We ran ωB97X-D3(BJ) on gaseous InCl3(thf) (name: trichloro(tetrahydrofuran)indium) and found that its smallest indium–chlorine internuclear separation (central atom to ligand) is 2.309 Å, its longest In(center)–Cl(ligand) distance is 2.326 Å, its distance between the indium and oxygen atoms is 2.207 Å, its smallest Cl–In–Cl bond angle is 116 °, its maximum Cl-In-Cl angle is 121 ° and its smallest ∠(Cl–In–O) is 94 °.

We ran ωB97X-D3(BJ) on gaseous InCl3⁺ (doublet, cation of: indium trichloride) and found that its smallest indium–chlorine internuclear separation (central atom to ligand) is 2.211 Å, its longest In(center)–Cl(ligand) distance is 2.354 Å, its smallest Cl–In–Cl bond angle is 70 ° and its maximum Cl-In-Cl angle is 145 °.

We ran ωB97X-D3(BJ) on gaseous InCl3(PH3)⁻ (doublet, in loosely held pieces, anion of: trichloro(phosphine)indium) and found that its In-Cl distance (min.) is 2.425 Å and its distance between the indium and phosphorus atoms is 4.327 Å.